Computed values

LAK predicts that CaZn2 (Imma) (r²SCAN geometry, a < b < c setting) has a ρλ along the a axis at constant λ of 13.9 ×10⁻¹⁶ Ω m², a product of bulk resistivity and electron mean free path for current along b, with constant mean free path of 16.7 ×10⁻¹⁶ Ω m², a ρ₀λ product along c (constant mean free path approximation) of 14.9 ×10⁻¹⁶ Ω m² and a ρλ product (constant mean free path, from the direction-averaged conductivity) of 15.0 ×10⁻¹⁶ Ω m².
DD-PBE0 gives Cl_O in amorphous In-Ga-Zn-O (In:Ga:Zn = 1:2:1) (site: O, original first shell: 3 Zn at 1.93/1.94/2.01 Å + 1 Ga at 2.02 Å) (remark: a learned potential made the glass; not checked against measurements; one site in one model) a V_O filling energy per ½Cl2 (charge 0 vacant, +1 occupied, εF at the CBM, negative if energy is released) of -2.31 eV and a V_O filling energy per ½Cl2 (charge +2 vacant, +1 occupied, εF at the CBM, negative if energy is released) of -2.90 eV.